Simulation summary

With DD-r2SCANH, we obtain for KTl2InBr4 (P2/m) a calculated direct band gap of 3.281 eV.
Calculations on GeSi7 (P3m1) (-1.5% biaxial strain in the (10-10) plane, other dimensions held) with PET-OMAD-S (machine-learned potential) yield a ΔE vs. the undeformed cell of 6.018 meV per atom and an average in-plane normal stress (+ tensile, − compressive) of -3.287 GPa.
With HSE06, we obtain for Mg6In2C (P4/mmm, no. 123) (remark: without LO-TO splitting) a highest optical phonon frequency at Γ of 549 cm-1.
With r²SCAN, we obtain for Pd3Al (R-3m, no. 166) a lattice parameter along the a axis of 5.478 Å, a unit cell dimension c of 6.702 Å, a ρ of 9.904 g/cm^3, a mean nearest-neighbour (NN) spacing of 2.737 Å and an average distance from Al to its 12 nearest neighbors of 2.738 Å.
With LDA (VWN), we obtain for NaScSe2 (P-3m1, no. 164) a calculated direct band gap of 1.768 eV.
Calculations on KAu2PSe4 (I222, no. 23) (under 4.5 GPa) with GW (G₀W₀@r2SCAN) yield a calculated direct band gap of 1.023 eV.
Calculations on ordered BaZnSi0.5Sn0.5 (P-6m2, no. 187) with HSE06 (remark: doubtful: it includes the strain energy of another functional's geometry) yield a formation energy of -0.5 eV per atom.
With N12, we obtain for gallium antimonide (GaSb) (sheared by +1.2% between the [001] and [110] axes) a wavenumber of the lowest-lying optical phonon at the Brillouin zone centre (negative if imaginary) of 216.8 cm-1.